Calculated properties

1. NiAu₇ [Fm-3m]: DFT (r2SCAN) bulk modulus 159 GPa
2. ordered Hf₀.₅Ti₀.₅O₂ [R3]: hybrid DFT (HSE06) theoretical band gap 4.25 eV; vs observed: Hf0.5Ti0.5O2 (orthorhombic, Pbcn): optical gap 3.42 eV (film, annealed, indirect allowed transition, XPS Hf:Ti 0.38:0.62, optical absorption)
3. double perovskite Mn₂FeSbO₆, V_{O}⁰ center, O-rich: r²SCAN+U formation energy 3.86 eV
4. La₂BeB₇ [P4bm], (001) slab: DFT (r2SCAN) surface energy 2.09 J/m2
5. MgNiSi [P4/nmm]: DFT (r2SCAN) net magnetic moment 0.00 μB/atom
6. Mg₂Ti₃Fe₂ [I4/mmm]: DFT (r2SCAN) (remark: the magnetic order is undecided) largest atomic moment 1.71 μB, magnetisation 0.08 T, size of the spin polarisation at Fermi level 1 %
7. K3MoO5 [P4/nmm]: r²SCAN+U theoretical band gap 1.94 eV
8. InAlSeS [Ima2]: DFT (r2SCAN) net magnetic moment 0.00 μB/atom
9. RuN₂ (ruthenium dinitride) [Pnnm], (120) slab: DFT (r2SCAN) work function 4.44 eV
10. Lu₂O₂Se (lutetium oxyselenide) [P-3m1]: DFT (r2SCAN) shear modulus 73 GPa, Young's modulus 185 GPa
11. Zn2Al4Cr3Te12 [C2/m], (001) surface: r²SCAN+rVV10 surface energy 0.12 J/m2
12. double perovskite Ba₂NiMoO₆: DFT (r2SCAN) bulk modulus 144 GPa